amorphous Ga-Zn mixed oxide with a molar Ga-to-Zn ratio of 1:2, Zn atom (bonded to 4 O; 3.32 Å from the defect) at interstitial H (charge +1; as a hydroxyl; nearest metals Zn at 2.5 Å, Zn at 2.7 Å, Zn at 2.8 Å, Ga at 2.8 Å and Ga at 3.1 Å)
functional: r2SCAN
remark: not checked against measurements; a learned potential made the glass; includes a lasting rearrangement of the glass; without the cell's charged background, about 0.2 eV higher per unit of positive charge; with the core hole its sign may differ
Zn 1s binding energy shift in the initial-state approximation, relative to the Zn mean in the pristine film: 0.16 eV
defect-induced initial-state shift in the Zn 1s binding energy of the same atom: -0.04 eV

glassy InGaZnO$_4$, Zn atom (bonded to 4 O; 3.39 Å from the defect) at interstitial H (charge -1; as a hydroxyl; nearest metals Ga at 2.7 Å, In at 2.8 Å, In at 2.8 Å, Zn at 2.9 Å and In at 2.9 Å)
functional: r2SCAN
remark: not checked against measurements; a learned potential made the glass; it may ionize in a larger cell; metals trap two of the electrons, and in HSE06 such forms are almost never as stable as charge +1; without the cell's charged background, about 0.2 eV higher per unit of positive charge; with the core hole its sign may differ
Zn 1s binding energy shift in the initial-state approximation, relative to the Zn mean in the pristine film: -0.39 eV
defect-induced initial-state shift in the Zn 1s binding energy of the same atom: -0.43 eV

non-crystalline In–Ga–Zn oxide with [In]:[Ga]:[Zn] = 1:3:6, Zn atom (bonded to 4 O; 3.35 Å from the defect) at an O vacancy (charge +2; the missing O was bonded to 1 Ga and 3 Zn; nearest metals Zn at 2.1 Å, Zn at 2.4 Å, Ga at 2.5 Å, Ga at 2.9 Å and Zn at 3.2 Å)
functional: r2SCAN
remark: not checked against measurements; a learned potential made the glass; the structure isn't a minimum in HSE06; includes a lasting rearrangement of the glass; without the cell's charged background, about 0.2 eV higher per unit of positive charge; with the core hole its sign may differ
Zn 1s binding energy shift in the initial-state approximation, relative to the Zn mean in the pristine film: 0.14 eV
defect-induced initial-state shift in the Zn 1s binding energy of the same atom: -0.23 eV

amorphous In-Zn mixed oxide with a molar In-to-Zn ratio of 1:3, Zn atom (bonded to 4 O; 3.12 Å from the defect) at an O vacancy (charge 0; the missing O was bonded to 1 In and 3 Zn; nearest metals Zn at 1.8 Å, Zn at 1.8 Å, Zn at 1.8 Å, In at 2.2 Å and Zn at 3.1 Å)
functional: r2SCAN
remark: not checked against measurements; a learned potential made the glass; includes a lasting rearrangement of the glass; with the core hole its sign may differ
Zn 1s binding energy shift in the initial-state approximation, relative to the Zn mean in the pristine film: -0.22 eV
defect-induced initial-state shift in the Zn 1s binding energy of the same atom: 0.13 eV

amorphous In-Zn mixed oxide with a molar In-to-Zn ratio of 1:1, Zn atom (bonded to 4 O; 3.53 Å from the defect) at an O vacancy (charge +2; the missing O was bonded to 3 In and 1 Zn; nearest metals Zn at 2.1 Å, In at 2.4 Å, In at 2.6 Å, In at 2.7 Å and Zn at 2.8 Å)
functional: r2SCAN
remark: not checked against measurements; a learned potential made the glass; without the cell's charged background, about 0.2 eV higher per unit of positive charge; with the core hole its sign may differ
Zn 1s binding energy shift in the initial-state approximation, relative to the Zn mean in the pristine film: 0.41 eV
defect-induced initial-state shift in the Zn 1s binding energy of the same atom: 0.07 eV

amorphous Ga-Zn mixed oxide with a molar Ga-to-Zn ratio of 1:5, Zn atom (with a share of the trapped electrons; neighbours O at 1.95 and 1.96 Å; H at 2.00 Å; nearest metal Zn at 2.46 Å; 1.44 Å from the defect) at an O vacancy holding one H (charge -1; as H on metal; the missing O was bonded to 4 Zn; nearest metals Zn at 1.4 Å, Zn at 1.6 Å, Zn at 1.8 Å, Zn at 2.2 Å and Zn at 3.6 Å)
functional: r2SCAN
remark: not checked against measurements; a learned potential made the glass; metals trap two of the electrons, and in HSE06 such forms are almost never as stable as charge +1; without the cell's charged background, about 0.2 eV higher per unit of positive charge; with the core hole its sign may differ
Zn 1s binding energy shift in the initial-state approximation, relative to the Zn mean in the pristine film: 1.21 eV
defect-induced initial-state shift in the Zn 1s binding energy of the same atom: 1.39 eV

non-crystalline In–Ga–Zn oxide with [In]:[Ga]:[Zn] = 4:2:3, Zn atom (bonded to 5 O; 3.41 Å from the defect) at an O vacancy (charge 0; the missing O was bonded to 2 In and 1 Ga; nearest metals Ga at 1.4 Å, In at 1.8 Å, In at 2.3 Å, Zn at 2.7 Å and Zn at 3.4 Å)
functional: r2SCAN
remark: not checked against measurements; a learned potential made the glass; with the core hole its sign may differ
Zn 1s binding energy shift in the initial-state approximation, relative to the Zn mean in the pristine film: -0.17 eV
defect-induced initial-state shift in the Zn 1s binding energy of the same atom: -0.09 eV

non-crystalline In–Ga–Zn oxide with [In]:[Ga]:[Zn] = 2:1:2, Zn atom (neighbours O at 1.93, 1.99 and 2.17 Å; H at 1.60 Å; nearest metal Ga at 2.82 Å; 1.6 Å from the defect) at an O vacancy holding one H (charge -1; as H on metal; the missing O was bonded to 2 In, 1 Ga and 1 Zn; nearest metals Zn at 1.9 Å, In at 2.0 Å, In at 2.5 Å, Ga at 2.6 Å and Zn at 3.2 Å)
functional: r2SCAN
remark: not checked against measurements; a learned potential made the glass; metals trap two of the electrons, and in HSE06 such forms are almost never as stable as charge +1; without the cell's charged background, about 0.2 eV higher per unit of positive charge; with the core hole its sign may differ
Zn 1s binding energy shift in the initial-state approximation, relative to the Zn mean in the pristine film: 0.96 eV
defect-induced initial-state shift in the Zn 1s binding energy of the same atom: 0.56 eV

non-crystalline In–Ga–Zn oxide with [In]:[Ga]:[Zn] = 5:1:3, Zn atom (bonded to 4 O; 3.45 Å from the defect) at an O vacancy holding one H (charge +1; as H on metal; the missing O was bonded to 2 In, 1 Ga and 1 Zn; nearest metals In at 2.0 Å, In at 2.2 Å, Zn at 2.5 Å, Ga at 2.8 Å and Zn at 3.6 Å)
functional: r2SCAN
remark: not checked against measurements; a learned potential made the glass; the structure isn't a minimum in HSE06; without the cell's charged background, about 0.2 eV higher per unit of positive charge; with the core hole its sign may differ
Zn 1s binding energy shift in the initial-state approximation, relative to the Zn mean in the pristine film: 0.19 eV
defect-induced initial-state shift in the Zn 1s binding energy of the same atom: 0.10 eV

amorphous In-Zn mixed oxide with a molar In-to-Zn ratio of 1:5, Zn atom (bonded to 4 O; 2.39 Å from the defect) at interstitial H (charge +1; as a hydroxyl; nearest metals Zn at 2.4 Å, In at 2.8 Å, Zn at 2.8 Å, Zn at 2.8 Å and In at 2.9 Å)
functional: r2SCAN
remark: not checked against measurements; a learned potential made the glass; includes a lasting rearrangement of the glass; without the cell's charged background, about 0.2 eV higher per unit of positive charge; with the core hole its sign may differ
Zn 1s binding energy shift in the initial-state approximation, relative to the Zn mean in the pristine film: -0.03 eV
defect-induced initial-state shift in the Zn 1s binding energy of the same atom: -0.14 eV

amorphous Ga-Zn mixed oxide with a molar Ga-to-Zn ratio of 1:1, Zn atom (bonded to 3 O; to 4 O without the defect; 2.75 Å from the defect) at an O vacancy (charge 0; the missing O was bonded to 2 Ga and 2 Zn; nearest metals Ga at 1.4 Å, Ga at 1.6 Å, Zn at 2.3 Å, Zn at 2.8 Å and Zn at 2.9 Å)
functional: r2SCAN
remark: not checked against measurements; a learned potential made the glass; with the core hole its sign may differ
Zn 1s binding energy shift in the initial-state approximation, relative to the Zn mean in the pristine film: 0.72 eV
defect-induced initial-state shift in the Zn 1s binding energy of the same atom: 0.37 eV

non-crystalline In–Ga–Zn oxide with [In]:[Ga]:[Zn] = 1:1:2, Zn atom (bonded to 4 O; 3.02 Å from the defect) at an O vacancy holding one H (charge +1; as H on metal; the missing O was bonded to 2 In and 2 Zn; nearest metals Zn at 1.9 Å, In at 2.1 Å, In at 2.5 Å, Zn at 3.0 Å and Ga at 3.4 Å)
functional: r2SCAN
remark: not checked against measurements; a learned potential made the glass; without the cell's charged background, about 0.2 eV higher per unit of positive charge; with the core hole its sign may differ
Zn 1s binding energy shift in the initial-state approximation, relative to the Zn mean in the pristine film: 0.27 eV
defect-induced initial-state shift in the Zn 1s binding energy of the same atom: 0.23 eV

non-crystalline In–Ga–Zn oxide with [In]:[Ga]:[Zn] = 5:1:6, Zn atom (bonded to 5 O; 3.56 Å from the defect) at interstitial H (charge +1; as a hydroxyl; nearest metals In at 2.5 Å, In at 2.7 Å, In at 2.7 Å, Zn at 2.8 Å and Zn at 3.0 Å)
functional: r2SCAN
remark: not checked against measurements; a learned potential made the glass; without the cell's charged background, about 0.2 eV higher per unit of positive charge; with the core hole its sign may differ
Zn 1s binding energy shift in the initial-state approximation, relative to the Zn mean in the pristine film: -0.24 eV
defect-induced initial-state shift in the Zn 1s binding energy of the same atom: -0.04 eV

non-crystalline In–Ga–Zn oxide with [In]:[Ga]:[Zn] = 2:1:1, Zn atom (bonded to 4 O; 3.69 Å from the defect) at an O vacancy holding one H (charge -1; as H on metal; the missing O was bonded to 1 In, 1 Ga and 2 Zn; nearest metals In at 1.8 Å, Zn at 2.0 Å, Zn at 2.3 Å, Ga at 2.7 Å and Ga at 3.5 Å)
functional: r2SCAN
remark: not checked against measurements; a learned potential made the glass; it may ionize in a larger cell; metals trap two of the electrons, and in HSE06 such forms are almost never as stable as charge +1; without the cell's charged background, about 0.2 eV higher per unit of positive charge; with the core hole its sign may differ
Zn 1s binding energy shift in the initial-state approximation, relative to the Zn mean in the pristine film: -0.41 eV
defect-induced initial-state shift in the Zn 1s binding energy of the same atom: 0.06 eV

amorphous In-Zn mixed oxide with a molar In-to-Zn ratio of 1:2, Zn atom (bonded to 4 O; 4.00 Å from the defect) at interstitial H (charge -1; as H on metal; nearest metals In at 1.9 Å, In at 1.9 Å, In at 3.1 Å, Zn at 3.1 Å and Zn at 3.2 Å)
functional: r2SCAN
remark: not checked against measurements; a learned potential made the glass; usually not the lowest form at this charge; without the cell's charged background, about 0.2 eV higher per unit of positive charge; with the core hole its sign may differ
Zn 1s binding energy shift in the initial-state approximation, relative to the Zn mean in the pristine film: 0.30 eV
defect-induced initial-state shift in the Zn 1s binding energy of the same atom: 0.12 eV

non-crystalline In–Ga–Zn oxide with [In]:[Ga]:[Zn] = 1:1:4, Zn atom (bonded to 5 O; 2.80 Å from the defect) at interstitial H (charge -1; as a hydroxyl; nearest metals Ga at 2.5 Å, In at 2.5 Å, In at 2.6 Å, In at 2.7 Å and Zn at 2.8 Å)
functional: r2SCAN
remark: not checked against measurements; a learned potential made the glass; it may ionize in a larger cell; metals trap two of the electrons, and in HSE06 such forms are almost never as stable as charge +1; includes a lasting rearrangement of the glass; without the cell's charged background, about 0.2 eV higher per unit of positive charge; with the core hole its sign may differ
Zn 1s binding energy shift in the initial-state approximation, relative to the Zn mean in the pristine film: -0.27 eV
defect-induced initial-state shift in the Zn 1s binding energy of the same atom: -0.16 eV

non-crystalline In–Ga–Zn oxide with [In]:[Ga]:[Zn] = 2:1:3, Zn atom (bonded to 4 O; 3.66 Å from the defect) at an O vacancy holding one H (charge -1; as H on metal; the missing O was bonded to 1 In, 2 Ga and 1 Zn; nearest metals Ga at 1.3 Å, In at 1.7 Å, Zn at 2.7 Å, Ga at 3.1 Å and Zn at 3.3 Å)
functional: r2SCAN
remark: not checked against measurements; a learned potential made the glass; metals trap two of the electrons, and in HSE06 such forms are almost never as stable as charge +1; without the cell's charged background, about 0.2 eV higher per unit of positive charge; with the core hole its sign may differ
Zn 1s binding energy shift in the initial-state approximation, relative to the Zn mean in the pristine film: 0.11 eV
defect-induced initial-state shift in the Zn 1s binding energy of the same atom: -0.08 eV

amorphous In-Ga-Zn oxide (In:Ga:Zn = 2:2:1), Zn atom (bonded to 5 O; to 4 O without the defect; 3.75 Å from the defect) at interstitial H (charge -1; as H on metal; nearest metals Zn at 1.6 Å, In at 2.0 Å, In at 3.3 Å, Ga at 3.4 Å and In at 3.6 Å)
functional: r2SCAN
remark: not checked against measurements; a learned potential made the glass; usually not the lowest form at this charge; includes a lasting rearrangement of the glass; without the cell's charged background, about 0.2 eV higher per unit of positive charge; with the core hole its sign may differ
Zn 1s binding energy shift in the initial-state approximation, relative to the Zn mean in the pristine film: 0.19 eV
defect-induced initial-state shift in the Zn 1s binding energy of the same atom: 0.26 eV